DFT results

| compound | case | theory | remark | result |
|---|---|---|---|---|
| SiCl2 on hydroxylated α-quartz SiO2(0001) with 9.7 geminal (Q2) silanols per nm² | coverage 0.70 per nm², intact | RPBE-D3//r²SCAN+rVV10 | the same calculation in r2SCAN+rVV10 missed its lab check | adsorption energy (negative if bound) -0.57 eV |
| iPr-dad adsorbed on Al/Co-terminated CoAl(110) | iPr-dad: 1,4-diisopropyl-1,4-diazabutadiene | r²SCAN+rVV10//rev-vdW-DF2 | the same calculation in rev-vdW-DF2 missed its lab check; the slab's lower magnetic state isn't used | adsorption energy (negative if bound) -3.58 eV; formation energy (against CH4(g), NH3(g) and H2(g)) 5.82 eV |
| SiMe3Cl adsorbed on hydroxylated monoclinic HfO2(-111), with 2.3 terminal OH, 2.3 bridging OH and 2.3 H2O per nm² | coverage 0.76 per nm², intact | RPBE-D3//r²SCAN+rVV10 | not checked against measurements | adsorption energy (negative if bound) -0.56 eV |
| SiH3 on hydroxylated α-Al2O3(0001) with 15.3 bridging OH per nm² | coverage 0.73 per nm², intact | RPBE-D3//r²SCAN+rVV10 | not checked against measurements | adsorption energy (negative if bound) -0.37 eV |
| MoOBr2/Mo(111) | - | optB88-vdW//rev-vdW-DF2 | the same calculation in rev-vdW-DF2 missed its lab check | adsorption energy (negative if bound) -6.55 eV; formation energy (against Mo(s), HBr(g), H2O(g) and H2(g)) -5.93 eV |
| PH3 adsorbed on Co/Si-terminated CoSi(100) | - | RPBE//rev-vdW-DF2 | the same calculation in rev-vdW-DF2 missed its lab check | adsorption energy (negative if bound) -1.15 eV |
| Ru(chd)(CO)3 adsorbed on Ru(0001) precovered with 5.0 O per nm² | 1.59 nm² cell, chd: 1,3-cyclohexadiene | RPBE//rev-vdW-DF2 | the same calculation in rev-vdW-DF2 missed its lab check on clean surfaces | adsorption energy (negative if bound) -0.27 eV; change in adsorption energy from the clean surface (positive if weaker) 0.93 eV |
| HCl adsorbate on a clean TiO2(001) substrate (anatase phase) | coverage 0.78 per nm², intact | HSE06-D3//r²SCAN+rVV10 | not checked against measurements; the real surface's reconstruction is left out; at best metastable, as a reacted form is lower in r2SCAN+rVV10; a bond of the surface opens | adsorption energy (negative if bound) -0.55 eV |
| Si(nPr)Cl3 adsorbed on Si(100)-(2×1), with one OH and one H on each dimer, and every OH on the same side of the row | coverage 0.85 per nm², intact | rev-vdW-DF2//r²SCAN+rVV10 | not checked against measurements | adsorption energy (negative if bound) -0.47 eV |
| NF3/Si0.5Ge0.5(100)-p(2×2), bare surface, buckled dimers | coverage 0.82 per nm², intact | r²SCAN+rVV10 | this method missed its lab check; one random arrangement of the alloy; at best metastable, as a reacted form is lower in r2SCAN+rVV10 | adsorption energy (negative if bound) -0.29 eV |
| β-phase Si3N4(0001) with 6.0 OH and 6.0 NH per square nanometre and Cl2 adsorbed on it | coverage 0.67 per nm², intact | ωB97M-V//r²SCAN+rVV10 | not checked against measurements; the surface is metastable, as it has a lower form | adsorption energy (negative if bound) -0.36 eV |
| Al(EtCp)Cl2 adsorbed on Al/Ni-terminated NiAl(110) | - | RPBE//rev-vdW-DF2 | the same calculation in rev-vdW-DF2 missed its lab check | adsorption energy (negative if bound) -0.18 eV; formation energy (against Al(s), CH4(g), HCl(g) and H2(g)) 5.72 eV |